First-principles data

| compound | symmetry | system | method | result |
|---|---|---|---|---|
| GaAl5P4As2 | Cm, no. 8 | +2% equibiaxial strain in (001) | r2SCAN+rVV10 | harmonic average of the effective mass of holes over crystal directions 0.373 m_e |
| Ba2AcLaO4I2 | Cm | - | MACE-MPA-0 (machine-learned potential) | K0 31 GPa |
| Ru4Ni2Pd3 | Immm | - | PBEsol | calculated Eg 0.00 eV |
| Ni6In2SnSb | Pmm2, no. 25 | - | optB86b-vdW | D(E) averaged from about 0.2 eV below to about 0.2 eV above EF 0.607 states/eV per atom |